DFT results

Within r²SCAN, Tl₂AgFeF₆ (space group Fm-3m) is found to have an atomic volume of 16.2 Å3/atom.